Sc2O3 (Ia-3): calculated and measured properties

### Lattice thermal conductivity at 300 K
| source | value | notes |
|---|---|---|
| measured | 18 W/(m K) | thermal conductivity, single crystal, undoped |
| measured | 17 W/(m K) | thermal conductivity, bixbyite, 298 K |
| Boltzmann equation in PET-MAD, on a structure that the potential relaxed and DFT didn't, by the Boltzmann equation in a learned potential | 12.63 W/(m K) | calculated |